{"formula": "Na₂CuAsO₄", "sg": "P1", "xc": "HSE06", "remark": "doubtful", "computed smallest direct gap [eV]": 2.191}
{"formula": "Au2CdSiS3Se", "sg": "Cm", "xc": "evGW0@r2SCAN", "computed smallest direct gap [eV]": 1.821, "median energy of the optical transitions [eV]": 5.785}